Computed values

4H-SiC, defect pair of vanadium incorporated on the Si sublattice and S incorporated on the C sublattice, 4H polytype, charge +2, spin 1/2, on the quasi-cubic site of C and the quasi-cubic site of Si, about Cs symmetry, nucleus: Si with 4 C at 1.87 to 1.90 Å, 3.19 Å from the atom with the most spin, mean of 2 alike / DD-PBE0 on HSE06 geometries / net spin within the atom's Voronoi cell: 0.003 electrons
monoclinic HfO2, Sr-Nb pair (Sr_Hf–Nb_Hf), charge -2, spin 1/2, about C1 symmetry, nucleus: Hf with 7 O at 2.07 to 2.26 Å, 3.43 Å from the atom with the most spin / HSE / net spin within the atom's Voronoi cell: 0.005 electrons / atomic d spin population ρd (PAW sphere): 0.004 electrons